Formula, Symmetry, Case, Functional, Remark, Result
tetragonal Ru-Co-Cu compound RuCo2Cu, No. 119, "neutral vacancy on the Cu sublattice (V(Cu)), 36-atom supercell, referenced to the pure elements", PBEsol, doubtful, ΔEf 1.48 eV
hexagonal aluminum diboride, No. 191, "Al-site Ir (Ir(Al)), 1 in every 24 substituted", optPBE-vdW, doubtful, substitution energy 0.96 eV